First-principles data

Calculations on Y3GaO6 [Cmc21] with r2SCAN meta-GGA yield an average on-site IFC (Y) of 239 N/m, an average on-site IFC (Ga) of 366 N/m and an average on-site IFC (O) of 189 N/m.

With r2SCAN+rVV10 and r2SCAN, we obtain for ZnInAsTe [R3m] (remark: signs depend on the cell's orientation) a d$_{15}$ of 1.4 pC/N, a d$_{22}$ of 0.4 pC/N, a d$_{31}$ of 0.1 pC/N and a d$_{33}$ of -0.9 pC/N.

Calculations on Tl$_{3}$SbS$_{3}$ [R3m] with r2SCAN+rVV10 yield an average Tl vibrational frequency ω$_{av}$ of 45 cm⁻¹, an average Sb vibrational frequency ω$_{av}$ of 122 cm⁻¹ and an average S vibrational frequency ω$_{av}$ of 186 cm⁻¹.

With r2SCAN meta-GGA, we obtain for X2-Sc$_{2}$SiO$_{5}$ (at T = 300 K) a frequency at 50% cumulative lattice thermal conductivity of 75 cm⁻¹ and a frequency at 90% cumulative lattice thermal conductivity of 269 cm⁻¹.